Simulation summary

When hexagonal Gd2O2S (P-3m1) (+2.25% biaxial strain in the (11-20) plane) is calculated with PBEsol, the total magnetic moment per atom is 2.80 μ_B/atom.
When Pb5Si10C (P3m1) is calculated with PBEsol, the volume per atom is 23.8 Å3/atom.